Relaxed structures from a DFT study of these cases:
- a Si vacancy with added H near the interface of SiO2 on 4H-SiC(11-20)
- a Si vacancy near the interface of SiO2 on 4H-SiC(11-20)

They can include metastable forms and reference structures, such as a clean host or a free molecule. Learned potentials proposed many of the starting structures, and made any amorphous part.

A periodic cell (C80H5O57Si105, charge +3), relaxed in r2SCAN:
247
Lattice="10.6618 0 0 0 10.0772 0 0.455 0.5969 26.1351" pbc="T T T"
C 8.092 2.128 0.518
Si 2.805 0.185 0.603
C 2.813 2.097 0.579
Si 6.332 7.626 0.648
C 6.409 9.53 0.594
Si 8.119 0.234 0.705
Si 1.008 2.643 0.744
Si 6.317 2.736 0.749
Si 4.558 5.2 0.699
C 4.539 7.09 0.654
C 10.039 7.23 0.74
C 1.073 9.533 0.738
C 0.921 4.542 0.772
C 6.323 4.607 0.803
Si 9.906 5.357 0.771
Si 1.16 7.659 0.885
Si 9.006 2.734 2.122
Si 0.112 0.178 2.238
Si 5.443 0.165 2.154
Si 3.684 2.681 2.17
C 3.676 4.566 2.235
C 7.263 7.115 2.216
Si 3.717 7.722 2.238
Si 9.035 7.776 2.232
C 3.665 9.626 2.186
C 9.006 9.666 2.229
C 0.112 2.062 2.253
C 5.452 2.05 2.253
C 9.019 4.626 2.266
Si 1.897 5.169 2.276
Si 7.233 5.229 2.291
C 1.978 7.046 2.373
Si 2.803 0.177 3.748
C 2.79 2.067 3.739
C 8.128 2.094 3.72
C 6.351 9.621 3.716
Si 8.121 0.203 3.761
Si 1.008 2.686 3.784
Si 6.342 2.69 3.772
C 1.012 4.567 3.817
C 6.344 4.578 3.81
Si 4.567 5.207 3.772
Si 9.902 5.218 3.801
C 4.605 7.105 3.772
C 9.91 7.119 3.782
Si 1.032 7.723 3.828
Si 6.374 7.735 3.76
C 1.026 9.614 3.761
Si 0.132 0.174 5.314
Si 5.462 0.171 5.286
C 0.126 2.061 5.326
C 5.462 2.062 5.316
Si 3.682 2.689 5.286
Si 9.013 2.698 5.285
C 3.687 4.576 5.318
C 9.015 4.582 5.34
Si 1.911 5.207 5.336
Si 7.237 5.213 5.33
C 7.25 7.107 5.309
Si 3.7 7.727 5.308
Si 9.021 7.735 5.317
C 3.688 9.615 5.293
C 9.013 9.626 5.299
C 1.921 7.101 5.352
Si 2.801 0.169 6.84
Si 8.128 0.173 6.844
C 2.796 2.062 6.836
C 8.128 2.066 6.84
C 4.585 7.102 6.846
Si 6.36 7.728 6.844
C 6.353 9.616 6.832
Si 1.02 2.689 6.859
Si 6.35 2.691 6.85
C 1.025 4.575 6.878
C 6.355 4.577 6.869
Si 4.577 5.209 6.852
Si 9.917 5.215 6.864
C 9.915 7.106 6.858
Si 1.032 7.729 6.872
C 1.022 9.616 6.852
C 5.459 2.06 8.396
C 10.792 2.063 8.412
Si 3.681 2.687 8.373
Si 9.02 2.688 8.382
C 3.69 4.572 8.393
C 9.021 4.574 8.412
Si 1.915 5.209 8.408
Si 7.246 5.212 8.398
C 1.92 7.103 8.409
C 7.252 7.103 8.386
Si 3.697 7.724 8.38
Si 9.027 7.726 8.388
C 3.686 9.612 8.382
C 9.019 9.613 8.384
Si 5.46 10.244 8.379
Si 10.795 10.248 8.395
C 2.789 2.056 9.911
C 8.119 2.052 9.918
Si 6.345 2.687 9.934
C 6.354 4.571 9.929
Si 4.581 5.205 9.926
C 4.592 7.095 9.909
C 9.929 7.105 9.932
Si 1.042 7.732 9.942
Si 6.363 7.726 9.915
C 1.017 9.62 9.941
C 6.345 9.614 9.924
Si 2.796 10.241 9.925
Si 8.12 10.233 9.915
Si 1.016 2.69 9.952
C 1.037 4.576 9.963
Si 9.944 5.225 9.954
C 8.909 4.509 11.343
Si 3.674 2.678 11.434
Si 3.716 7.71 11.441
Si 9.034 7.719 11.446
C 5.447 2.06 11.485
C 10.782 2.08 11.53
Si 9.003 2.658 11.473
C 3.715 4.558 11.465
Si 1.959 5.207 11.484
Si 7.217 5.219 11.486
C 1.942 7.098 11.47
C 7.27 7.105 11.455
C 3.683 9.598 11.466
C 9.008 9.623 11.467
Si 5.446 10.247 11.465
Si 10.787 10.252 11.483
C 2.756 2.018 12.931
C 4.655 7.038 12.92
C 8.072 2.033 12.989
Si 6.327 2.691 13.022
C 6.364 4.566 13.028
Si 4.598 5.157 13.017
C 9.95 7.335 13.041
Si 1.131 7.708 13.039
Si 6.386 7.745 12.973
C 0.987 9.614 13.03
C 6.307 9.629 13.001
Si 2.785 10.219 13.004
Si 8.082 10.223 13.003
Si 1.043 2.73 13.076
C 1.23 4.602 13.083
H 10.871 4.986 13.103
Si 9 2.752 14.384
Si 3.886 7.675 14.435
Si 3.565 2.603 14.461
C 9.004 4.626 14.48
Si 7.279 5.321 14.487
C 7.253 7.174 14.525
C 3.726 9.532 14.516
C 8.98 9.594 14.498
Si 10.703 10.223 14.543
C 5.375 2.023 14.621
C 10.734 2.048 14.588
C 3.771 4.489 14.621
Si 2.064 5.32 14.632
C 2.106 7.213 14.561
Si 8.999 7.722 14.591
Si 5.486 10.203 14.612
H 8.477 9.957 15.406
H 2.888 2.079 15.663
O 0.997 5.063 15.824
O 4.765 7.251 15.77
O 3.073 9.497 15.818
O 8.435 2.406 15.899
O 5.532 2.675 15.873
O 6.465 4.99 15.865
Si 10.068 5.361 15.86
O 9.739 6.962 15.862
O 0.576 9.472 15.881
O 6.212 9.453 15.87
O 0.319 2.451 15.98
Si 5.017 4.287 16.027
Si 6.3 7.806 16.03
Si 1.797 8.413 16.005
Si 9.652 2.847 16.923
O 9.565 4.475 17.128
O 4.372 4.588 17.446
O 1.675 7.588 17.362
O 6.964 7.448 17.452
O 9.617 2.12 18.317
Si 7.183 8.101 18.949
Si 4.562 4.264 19.024
Si 1.746 7.776 18.976
O 8.626 8.848 18.965
O 5.87 9.032 19.136
O 3.325 8.019 19.215
O 3.996 2.8 19.293
O 0.646 8.908 19.347
O 6.132 4.307 19.368
O 3.729 10.418 19.617
Si 9.303 2.117 19.91
O 3.758 5.32 19.909
O 1.406 6.456 19.852
Si 4.423 9.008 19.859
Si 9.85 9.201 19.992
Si 3.294 1.723 20.244
O 1.703 1.97 20.235
O 7.753 2.425 20.185
O 7.213 7.067 20.178
O 9.707 0.662 20.421
O 10.171 3.211 20.712
Si 6.874 3.68 20.669
Si 2.473 5.688 20.814
Si 0.99 2.964 21.293
O 1.764 4.375 21.41
O 7.747 4.84 21.359
O 9.732 8.407 21.386
O 4.619 8.629 21.415
Si 7.189 6.326 21.617
O 3.695 1.768 21.808
O 5.785 3.242 21.757
O 3.027 6.598 22.04
O 5.673 6.34 22.197
Si 4.423 7.352 22.386
Si 4.98 2.197 22.662
O 0.992 2.287 22.78
O 8.134 6.981 22.759
Si 8.997 8.343 22.81
O 5.884 0.911 22.983
O 7.997 9.566 23.143
Si 7.183 0.656 23.895
O 8.068 2.018 23.931
O 4.415 7.893 23.912
O 4.527 2.885 24.046
O 10.032 3.784 24.046
O 10.146 8.28 23.966
Si 0.846 3.132 24.142
O 2.207 4.026 24.34
O 7.573 4.56 24.43
Si 8.633 3.308 24.719
Si 3.627 3.677 25.099
Si 3.956 8.361 25.364
Si 10.287 8.968 25.4
O 6.479 10.462 25.376
O 4.302 5.104 25.524
Si 7.756 5.803 25.48
O 7.443 7.43 25.461
O 3.86 10.001 25.477
O 9.168 10.129 25.535
O 0.747 2.451 25.625
O 0.966 9.968 25.556
H 6.001 2.871 25.731
O 9.363 5.662 25.676
O 2.462 7.761 25.704
H 1.899 5.533 26.032

A periodic cell (C80H5O57Si105, net moment 1 μB), relaxed in r2SCAN:
247
Lattice="10.6618 0 0 0 10.0772 0 0.455 0.5969 26.1351" pbc="T T T"
C 8.101 2.12 0.52
Si 2.803 0.162 0.618
C 2.823 2.084 0.583
C 6.417 9.525 0.613
Si 8.118 0.217 0.71
Si 4.569 5.194 0.717
C 4.55 7.084 0.658
C 10.048 7.227 0.738
Si 6.341 7.63 0.659
Si 1.018 2.64 0.767
Si 6.328 2.73 0.766
C 0.931 4.536 0.776
C 6.335 4.602 0.812
Si 9.919 5.358 0.781
C 1.084 9.52 0.754
Si 1.173 7.675 0.885
Si 9.019 2.735 2.134
Si 0.124 0.178 2.222
Si 5.446 0.156 2.159
Si 3.695 2.674 2.183
C 3.682 4.558 2.237
C 7.268 7.114 2.219
Si 3.717 7.718 2.249
Si 9.044 7.777 2.231
C 3.672 9.623 2.193
C 9.012 9.664 2.226
C 5.46 2.044 2.255
C 0.118 2.062 2.26
C 9.025 4.626 2.265
Si 1.909 5.168 2.286
Si 7.247 5.23 2.304
C 1.98 7.039 2.37
Si 2.799 0.173 3.746
C 2.792 2.065 3.738
C 8.132 2.094 3.718
C 6.355 9.622 3.722
Si 8.126 0.201 3.756
Si 1.01 2.686 3.793
Si 6.349 2.688 3.781
C 1.015 4.567 3.817
C 6.347 4.578 3.811
Si 4.575 5.205 3.78
Si 9.908 5.219 3.804
C 4.609 7.105 3.774
C 9.913 7.12 3.781
Si 1.034 7.725 3.822
Si 6.377 7.738 3.763
C 1.025 9.615 3.762
Si 0.131 0.173 5.308
Si 5.462 0.172 5.284
C 0.126 2.064 5.325
C 5.462 2.065 5.314
Si 3.683 2.688 5.292
Si 9.015 2.699 5.291
C 3.686 4.579 5.316
C 9.016 4.585 5.33
Si 1.911 5.208 5.339
Si 7.24 5.213 5.335
C 1.92 7.104 5.348
C 7.251 7.11 5.309
Si 3.698 7.729 5.308
Si 9.022 7.739 5.314
C 3.687 9.618 5.291
C 9.011 9.63 5.298
Si 2.796 0.172 6.837
Si 8.126 0.178 6.839
C 2.793 2.067 6.834
C 8.125 2.072 6.837
C 4.582 7.106 6.843
Si 6.357 7.732 6.843
C 6.349 9.621 6.831
Si 1.015 2.691 6.864
Si 6.347 2.692 6.855
C 1.02 4.58 6.873
C 6.351 4.581 6.866
Si 4.576 5.21 6.855
Si 9.909 5.216 6.861
C 9.912 7.111 6.852
Si 1.027 7.733 6.87
C 1.018 9.621 6.851
C 5.456 2.068 8.394
C 10.787 2.071 8.409
Si 3.677 2.69 8.378
Si 9.012 2.695 8.387
C 3.682 4.578 8.39
C 9.02 4.584 8.395
Si 1.909 5.212 8.409
Si 7.243 5.213 8.4
C 1.915 7.108 8.402
C 7.248 7.108 8.382
Si 3.692 7.73 8.378
Si 9.023 7.732 8.386
C 3.682 9.618 8.378
C 9.013 9.621 8.379
Si 5.458 10.25 8.377
Si 10.79 10.254 8.393
C 2.786 2.063 9.909
C 8.115 2.061 9.918
Si 6.341 2.693 9.94
C 6.344 4.581 9.929
Si 4.575 5.208 9.926
Si 9.925 5.224 9.939
C 4.587 7.102 9.902
C 9.922 7.11 9.921
Si 1.032 7.736 9.938
Si 6.361 7.732 9.915
C 1.011 9.627 9.937
C 6.341 9.62 9.918
Si 2.79 10.247 9.921
Si 8.118 10.247 9.915
Si 1.01 2.694 9.959
C 1.028 4.582 9.956
C 8.915 4.518 11.325
Si 3.67 2.684 11.441
C 7.269 7.111 11.447
Si 3.706 7.717 11.434
C 5.445 2.07 11.485
C 10.776 2.085 11.524
Si 9 2.672 11.476
C 3.7 4.566 11.463
Si 1.938 5.216 11.485
Si 7.223 5.222 11.48
C 1.934 7.106 11.463
Si 9.041 7.73 11.453
C 3.678 9.606 11.459
C 9.001 9.629 11.452
Si 5.442 10.256 11.46
Si 10.781 10.259 11.483
C 2.746 2.035 12.925
C 4.647 7.041 12.909
C 8.077 2.036 12.994
Si 6.329 2.691 13.045
C 6.364 4.575 13.028
Si 4.592 5.162 13.014
C 9.955 7.306 13.012
Si 1.097 7.738 13.022
Si 6.38 7.747 12.961
C 1.005 9.626 13.02
C 6.3 9.633 12.995
Si 2.773 10.237 12.998
Si 8.079 10.222 12.99
Si 1.028 2.727 13.076
C 1.188 4.606 13.082
H 10.822 4.995 13.102
Si 8.975 2.708 14.433
Si 3.862 7.688 14.411
Si 3.575 2.597 14.452
Si 7.258 5.312 14.504
C 2.086 7.21 14.548
C 7.252 7.168 14.51
C 3.724 9.529 14.492
C 8.978 9.571 14.483
Si 10.697 10.215 14.522
C 5.364 2.043 14.58
C 10.725 2.035 14.59
C 3.745 4.498 14.611
C 8.946 4.553 14.593
Si 2.032 5.327 14.623
Si 9.009 7.706 14.55
Si 5.452 10.226 14.593
H 8.484 9.957 15.383
H 2.878 2.086 15.648
O 0.976 5.056 15.829
O 4.754 7.272 15.752
O 3.057 9.491 15.816
O 6.201 9.47 15.85
O 5.494 2.698 15.891
O 6.417 5.038 15.883
Si 10.038 5.324 15.89
O 9.713 6.929 15.855
O 0.557 9.463 15.875
O 8.455 2.315 15.966
O 0.34 2.434 15.994
Si 4.991 4.283 16.011
Si 6.292 7.822 15.988
Si 1.787 8.411 15.972
Si 9.683 2.811 16.939
O 9.602 4.435 17.198
O 4.344 4.605 17.443
O 6.941 7.486 17.44
O 1.664 7.605 17.357
O 9.68 2.083 18.347
Si 7.167 8.123 18.927
Si 4.552 4.268 19.001
Si 1.736 7.786 18.957
O 8.612 8.87 18.978
O 3.317 8.018 19.226
O 5.859 9.061 19.152
O 4.013 2.795 19.295
O 6.121 4.32 19.363
O 0.638 8.914 19.361
O 3.694 10.416 19.631
O 1.399 6.465 19.843
Si 9.315 2.114 19.917
O 3.745 5.303 19.917
Si 4.409 9.016 19.862
Si 9.841 9.207 20.005
O 1.709 1.999 20.25
O 7.762 2.444 20.161
O 7.195 7.083 20.157
Si 3.298 1.736 20.252
O 9.695 0.662 20.464
O 10.164 3.208 20.744
Si 6.875 3.691 20.653
Si 2.463 5.699 20.809
Si 0.988 2.977 21.316
O 7.743 4.859 21.335
O 1.741 4.401 21.423
O 9.728 8.398 21.39
O 4.606 8.642 21.421
Si 7.177 6.343 21.597
O 3.713 1.777 21.81
O 5.802 3.244 21.752
O 3.018 6.614 22.031
O 5.658 6.346 22.172
Si 4.415 7.362 22.391
Si 4.999 2.205 22.67
O 8.113 6.996 22.742
O 1.01 2.29 22.793
Si 8.99 8.349 22.82
O 5.903 0.921 22.983
O 7.995 9.577 23.13
Si 7.194 0.661 23.92
O 8.078 2.027 23.926
O 4.418 7.89 23.914
O 4.538 2.899 24.042
O 10.042 3.775 24.049
O 10.136 8.277 23.968
Si 0.858 3.129 24.166
O 2.224 4.018 24.341
O 7.591 4.563 24.433
Si 8.644 3.305 24.744
Si 3.639 3.668 25.123
Si 3.964 8.353 25.381
Si 10.303 8.982 25.405
O 6.476 10.473 25.379
O 4.317 5.098 25.53
Si 7.767 5.798 25.502
O 7.448 7.422 25.463
O 0.97 9.957 25.526
O 3.872 9.992 25.48
O 9.15 10.117 25.524
O 0.757 2.452 25.638
H 6.013 2.886 25.738
O 9.376 5.654 25.679
O 2.474 7.745 25.703
H 1.913 5.53 26.041

A periodic cell (C80H5O57Si105, net moment 1 μB), relaxed in r2SCAN:
247
Lattice="10.6618 0 0 0 10.0772 0 0.455 0.5969 26.1351" pbc="T T T"
C 8.101 2.118 0.518
Si 2.802 0.16 0.618
C 2.821 2.082 0.582
C 6.416 9.524 0.611
Si 8.117 0.216 0.709
Si 4.568 5.193 0.715
C 4.549 7.082 0.657
C 10.047 7.226 0.736
Si 6.34 7.628 0.658
Si 1.017 2.638 0.765
Si 6.327 2.729 0.764
C 0.93 4.535 0.774
C 6.334 4.6 0.81
Si 9.918 5.357 0.779
C 1.084 9.518 0.753
Si 1.172 7.674 0.884
Si 9.018 2.734 2.132
Si 0.123 0.176 2.221
Si 5.445 0.154 2.158
Si 3.694 2.673 2.182
C 3.681 4.556 2.236
C 7.267 7.112 2.217
Si 3.716 7.717 2.247
Si 9.043 7.776 2.229
C 3.672 9.621 2.192
C 9.011 9.663 2.224
C 5.459 2.042 2.253
C 0.116 2.06 2.259
C 9.024 4.625 2.263
Si 1.908 5.167 2.284
Si 7.245 5.228 2.303
C 1.979 7.037 2.368
Si 2.798 0.171 3.745
C 2.791 2.063 3.737
C 8.13 2.092 3.716
C 6.354 9.62 3.721
Si 8.125 0.199 3.755
Si 1.009 2.684 3.792
Si 6.348 2.686 3.779
C 1.013 4.566 3.815
C 6.346 4.576 3.808
Si 4.574 5.203 3.779
Si 9.907 5.217 3.802
C 4.608 7.103 3.773
C 9.912 7.119 3.78
Si 1.033 7.723 3.821
Si 6.376 7.736 3.761
C 1.024 9.613 3.761
Si 0.13 0.172 5.307
Si 5.461 0.17 5.282
C 0.125 2.063 5.324
C 5.46 2.063 5.312
Si 3.681 2.686 5.291
Si 9.013 2.697 5.289
C 3.684 4.577 5.314
C 9.014 4.583 5.327
Si 1.909 5.206 5.338
Si 7.238 5.211 5.332
C 1.919 7.102 5.346
C 7.25 7.108 5.307
Si 3.696 7.728 5.307
Si 9.021 7.738 5.313
C 3.686 9.616 5.29
C 9.01 9.628 5.296
Si 2.795 0.171 6.836
Si 8.125 0.175 6.838
C 2.791 2.065 6.833
C 8.123 2.07 6.834
C 4.581 7.104 6.842
Si 6.356 7.73 6.842
C 1.017 9.62 6.849
C 6.348 9.619 6.83
Si 1.014 2.689 6.863
Si 6.345 2.689 6.854
C 1.018 4.578 6.872
C 6.349 4.579 6.864
Si 4.574 5.209 6.853
Si 9.907 5.213 6.858
C 9.911 7.109 6.85
Si 1.025 7.731 6.868
C 5.454 2.065 8.392
C 10.786 2.069 8.409
Si 3.676 2.688 8.377
Si 9.009 2.692 8.385
C 3.679 4.577 8.388
C 9.017 4.581 8.39
Si 1.907 5.211 8.407
Si 7.24 5.211 8.396
C 1.914 7.107 8.401
C 7.247 7.106 8.38
Si 3.691 7.728 8.377
Si 9.022 7.729 8.386
C 3.681 9.617 8.377
C 9.013 9.617 8.377
Si 5.457 10.248 8.377
Si 10.788 10.252 8.392
C 2.784 2.062 9.909
C 8.112 2.052 9.914
Si 6.34 2.688 9.938
C 6.34 4.578 9.925
Si 4.573 5.208 9.922
Si 9.92 5.219 9.934
C 4.586 7.1 9.901
C 9.92 7.107 9.922
Si 1.029 7.735 9.937
Si 6.361 7.728 9.915
C 1.011 9.626 9.935
C 6.341 9.616 9.918
Si 2.789 10.246 9.921
Si 8.119 10.241 9.914
Si 1.009 2.693 9.958
C 1.024 4.581 9.955
C 8.909 4.501 11.31
Si 3.666 2.683 11.442
C 7.273 7.108 11.446
Si 3.704 7.715 11.433
C 5.443 2.069 11.484
C 10.773 2.083 11.522
Si 8.996 2.665 11.468
C 3.7 4.566 11.464
Si 1.925 5.225 11.481
Si 7.222 5.216 11.472
C 1.928 7.111 11.465
Si 9.046 7.737 11.458
C 3.678 9.604 11.458
C 9.004 9.623 11.453
Si 5.442 10.254 11.459
Si 10.783 10.258 11.483
C 2.746 2.031 12.927
C 4.647 7.04 12.907
C 8.077 2.033 12.99
Si 6.33 2.69 13.043
C 6.367 4.573 13.024
Si 4.594 5.163 13.015
H 9.958 6.084 12.976
C 9.959 7.18 13.009
Si 1.085 7.747 13.024
Si 6.381 7.744 12.958
C 1.006 9.623 13.019
C 6.302 9.631 12.993
Si 2.772 10.233 12.998
Si 8.081 10.22 12.989
Si 1.016 2.719 13.079
C 1.308 4.559 13.096
Si 8.98 2.707 14.423
Si 3.864 7.688 14.41
Si 3.575 2.602 14.453
Si 7.271 5.311 14.495
C 2.086 7.215 14.549
C 7.261 7.167 14.505
Si 9.02 7.711 14.535
C 3.726 9.528 14.493
C 8.986 9.564 14.475
Si 10.7 10.214 14.521
C 5.364 2.042 14.579
C 10.724 2.03 14.592
C 3.759 4.503 14.617
C 8.97 4.552 14.577
Si 2.038 5.338 14.64
Si 5.454 10.225 14.591
H 8.493 9.95 15.375
H 2.876 2.094 15.649
O 4.762 7.269 15.748
O 0.987 5.059 15.845
O 9.721 6.93 15.843
O 3.061 9.491 15.818
O 6.206 9.468 15.846
O 5.5 2.692 15.893
O 6.442 5.027 15.878
Si 10.047 5.325 15.886
O 0.561 9.467 15.877
O 8.45 2.325 15.956
O 0.335 2.436 15.993
Si 5.011 4.28 16.012
Si 6.3 7.82 15.983
Si 1.79 8.414 15.973
Si 9.675 2.816 16.934
O 9.597 4.44 17.192
O 4.365 4.609 17.443
O 6.946 7.485 17.437
O 1.667 7.607 17.357
O 9.667 2.087 18.341
Si 7.171 8.122 18.924
Si 4.561 4.267 19.002
Si 1.741 7.786 18.957
O 8.617 8.869 18.975
O 3.324 8.015 19.224
O 5.864 9.061 19.151
O 4.026 2.789 19.288
O 6.127 4.323 19.372
O 0.644 8.916 19.36
O 3.694 10.414 19.632
O 1.403 6.466 19.843
Si 9.315 2.115 19.914
O 3.743 5.295 19.914
Si 4.414 9.015 19.861
Si 9.845 9.207 20.002
Si 3.304 1.738 20.247
O 1.716 2.007 20.243
O 7.763 2.442 20.169
O 7.199 7.082 20.155
O 9.7 0.663 20.458
O 10.168 3.208 20.738
Si 6.88 3.692 20.66
Si 2.465 5.698 20.808
Si 0.991 2.979 21.312
O 7.751 4.86 21.338
O 1.739 4.404 21.425
O 9.731 8.4 21.389
O 4.613 8.641 21.419
Si 7.182 6.344 21.596
O 3.717 1.781 21.806
O 5.806 3.249 21.761
O 3.024 6.613 22.029
O 5.664 6.346 22.172
Si 4.42 7.362 22.39
Si 5 2.205 22.671
O 8.117 6.997 22.741
O 1.011 2.289 22.789
Si 8.994 8.351 22.818
O 5.903 0.92 22.981
O 7.996 9.578 23.127
Si 7.194 0.66 23.919
O 8.078 2.026 23.925
O 4.42 7.89 23.913
O 4.536 2.895 24.044
O 10.042 3.773 24.046
O 10.138 8.278 23.966
Si 0.858 3.128 24.162
O 2.224 4.016 24.339
O 7.591 4.561 24.431
Si 8.644 3.304 24.742
Si 3.638 3.666 25.122
Si 3.964 8.352 25.38
Si 10.303 8.981 25.404
O 6.475 10.471 25.377
O 4.315 5.096 25.529
Si 7.766 5.796 25.5
O 7.447 7.421 25.462
O 0.969 9.956 25.525
O 3.872 9.991 25.479
O 9.149 10.116 25.523
O 0.757 2.45 25.635
H 6.013 2.883 25.736
O 9.376 5.653 25.677
O 2.474 7.744 25.702
H 1.912 5.529 26.04

A periodic cell (C80H5O57Si105, net moment 1 μB), relaxed in r2SCAN:
247
Lattice="10.6618 0 0 0 10.0772 0 0.455 0.5969 26.1351" pbc="T T T"
C 8.102 2.116 0.518
Si 2.804 0.158 0.618
C 2.823 2.08 0.582
C 6.418 9.522 0.611
Si 8.118 0.214 0.709
Si 4.57 5.191 0.715
C 4.551 7.08 0.658
C 10.049 7.224 0.737
Si 6.342 7.626 0.658
Si 1.019 2.635 0.764
Si 6.329 2.726 0.763
C 0.932 4.532 0.773
C 6.335 4.598 0.809
Si 9.919 5.355 0.779
C 1.085 9.516 0.753
Si 1.174 7.671 0.884
Si 9.02 2.731 2.132
Si 0.125 0.174 2.221
Si 5.447 0.152 2.158
Si 3.696 2.67 2.181
C 3.683 4.554 2.236
C 7.269 7.11 2.217
Si 3.718 7.715 2.248
Si 9.045 7.773 2.229
C 3.673 9.619 2.192
C 9.013 9.66 2.224
C 5.461 2.04 2.253
C 0.119 2.058 2.258
C 9.026 4.622 2.262
Si 1.91 5.164 2.284
Si 7.247 5.226 2.302
C 1.981 7.035 2.369
Si 2.8 0.169 3.745
C 2.793 2.061 3.737
C 8.132 2.09 3.715
C 6.356 9.617 3.721
Si 8.127 0.196 3.755
Si 1.011 2.682 3.791
Si 6.35 2.684 3.778
C 1.016 4.563 3.814
C 6.348 4.574 3.808
Si 4.576 5.201 3.778
Si 9.909 5.214 3.801
C 4.61 7.101 3.773
C 9.914 7.116 3.78
Si 1.035 7.721 3.821
Si 6.378 7.733 3.761
C 1.026 9.611 3.761
Si 0.132 0.169 5.307
Si 5.463 0.168 5.282
C 0.127 2.06 5.323
C 5.463 2.061 5.312
Si 3.683 2.684 5.29
Si 9.015 2.694 5.288
C 3.686 4.575 5.314
C 9.017 4.581 5.325
Si 1.912 5.204 5.337
Si 7.241 5.209 5.332
C 1.921 7.1 5.346
C 7.252 7.106 5.307
Si 3.699 7.725 5.307
Si 9.023 7.735 5.314
C 3.688 9.614 5.29
C 9.013 9.626 5.297
Si 2.798 0.169 6.836
Si 8.127 0.172 6.838
C 2.794 2.063 6.832
C 8.126 2.067 6.833
C 4.584 7.102 6.842
Si 6.359 7.728 6.842
C 1.02 9.617 6.85
C 6.351 9.616 6.83
Si 1.016 2.687 6.862
Si 6.348 2.687 6.852
C 1.021 4.576 6.871
C 6.352 4.577 6.863
Si 4.577 5.207 6.852
Si 9.908 5.209 6.857
C 9.913 7.106 6.852
Si 1.028 7.728 6.869
C 5.457 2.064 8.391
C 10.788 2.067 8.407
Si 3.679 2.687 8.375
Si 9.012 2.69 8.381
C 3.685 4.576 8.388
C 9.02 4.578 8.386
Si 1.911 5.209 8.405
Si 7.245 5.208 8.394
C 1.917 7.105 8.402
C 7.25 7.104 8.38
Si 3.694 7.727 8.377
Si 9.025 7.728 8.388
C 3.683 9.615 8.377
C 9.015 9.616 8.379
Si 5.46 10.246 8.377
Si 10.79 10.25 8.392
C 2.788 2.061 9.908
C 8.115 2.055 9.915
Si 6.342 2.688 9.936
C 6.352 4.576 9.929
Si 4.583 5.206 9.92
Si 9.913 5.207 9.922
C 4.591 7.099 9.902
C 9.923 7.101 9.924
Si 1.031 7.734 9.937
Si 6.365 7.728 9.916
C 1.012 9.624 9.936
C 6.344 9.616 9.919
Si 2.792 10.245 9.92
Si 8.12 10.242 9.915
Si 1.013 2.692 9.956
C 1.026 4.58 9.951
Si 3.67 2.686 11.44
C 8.977 4.543 11.395
C 7.275 7.104 11.449
Si 3.71 7.717 11.433
C 5.446 2.072 11.485
C 10.773 2.085 11.519
Si 8.994 2.676 11.452
C 3.706 4.567 11.461
Si 1.931 5.228 11.474
Si 7.237 5.208 11.465
C 1.935 7.112 11.463
Si 9.046 7.723 11.459
C 3.68 9.607 11.459
C 9.006 9.623 11.458
Si 5.445 10.257 11.46
Si 10.784 10.258 11.483
H 9.503 4.893 12.292
C 2.744 2.036 12.924
C 4.651 7.044 12.91
C 8.084 2.048 12.99
Si 6.333 2.696 13.044
C 6.375 4.58 13.028
Si 4.598 5.165 13.014
C 9.962 7.284 13.039
Si 1.1 7.729 13.03
Si 6.386 7.748 12.961
C 1.003 9.623 13.021
C 6.306 9.637 12.994
Si 2.773 10.236 12.997
Si 8.084 10.23 12.994
Si 1.014 2.73 13.074
C 1.307 4.579 13.086
Si 8.981 2.731 14.427
Si 3.868 7.694 14.412
Si 3.574 2.606 14.45
Si 7.262 5.323 14.514
C 7.255 7.178 14.517
C 3.728 9.535 14.492
C 8.98 9.579 14.488
Si 10.698 10.222 14.523
C 5.364 2.049 14.577
C 10.722 2.044 14.591
C 3.753 4.506 14.614
C 8.959 4.584 14.613
Si 2.034 5.345 14.636
C 2.093 7.221 14.554
Si 9.012 7.713 14.569
Si 5.454 10.233 14.591
H 8.487 9.97 15.387
H 2.877 2.096 15.646
O 0.981 5.073 15.841
O 4.756 7.28 15.755
O 3.063 9.502 15.817
O 5.499 2.7 15.89
O 6.42 5.043 15.89
Si 10.043 5.343 15.909
O 9.716 6.95 15.881
O 0.563 9.476 15.878
O 6.201 9.481 15.851
O 0.341 2.446 15.992
O 8.454 2.352 15.961
Si 4.997 4.284 16.015
Si 6.291 7.833 15.991
Si 1.793 8.424 15.975
Si 9.686 2.828 16.941
O 9.62 4.447 17.219
O 4.345 4.604 17.446
O 6.939 7.497 17.444
O 1.671 7.617 17.358
O 9.675 2.082 18.34
Si 7.167 8.133 18.931
Si 4.554 4.262 19.002
Si 1.741 7.788 18.96
O 8.615 8.876 18.98
O 3.326 8.007 19.231
O 5.86 9.072 19.158
O 4.037 2.777 19.287
O 6.121 4.328 19.367
O 0.644 8.918 19.364
O 3.673 10.407 19.638
O 1.399 6.467 19.842
Si 9.315 2.116 19.911
O 3.732 5.281 19.921
Si 4.409 9.016 19.866
Si 9.845 9.21 20.005
Si 3.301 1.737 20.249
O 1.716 2.022 20.241
O 7.761 2.446 20.157
O 7.195 7.09 20.159
O 9.7 0.666 20.462
O 10.162 3.211 20.738
Si 6.878 3.694 20.653
Si 2.457 5.699 20.812
Si 0.985 2.985 21.315
O 7.748 4.862 21.332
O 1.724 4.413 21.437
O 9.73 8.401 21.39
O 4.611 8.643 21.424
Si 7.179 6.345 21.596
O 3.716 1.781 21.807
O 5.808 3.246 21.755
O 3.02 6.616 22.028
O 5.66 6.344 22.17
Si 4.418 7.361 22.392
Si 5.002 2.205 22.669
O 8.116 6.996 22.741
O 1.008 2.288 22.788
Si 8.992 8.349 22.819
O 5.903 0.92 22.981
O 7.995 9.576 23.128
Si 7.194 0.66 23.918
O 8.079 2.025 23.924
O 4.421 7.886 23.915
O 4.54 2.898 24.041
O 10.043 3.772 24.047
O 10.138 8.276 23.967
Si 0.859 3.126 24.163
O 2.225 4.013 24.338
O 7.592 4.56 24.43
Si 8.645 3.302 24.742
Si 3.64 3.665 25.122
Si 3.965 8.35 25.381
Si 10.305 8.978 25.404
O 6.477 10.47 25.377
O 4.316 5.095 25.529
Si 7.767 5.795 25.5
O 7.448 7.419 25.462
O 0.971 9.953 25.525
O 3.873 9.989 25.479
O 9.151 10.114 25.523
O 0.758 2.447 25.635
H 6.014 2.882 25.736
O 9.377 5.652 25.676
O 2.475 7.742 25.702
H 1.914 5.526 26.038
